* C7H4N2O2S2 [P21/c]: HSE theoretical band gap 2.9 eV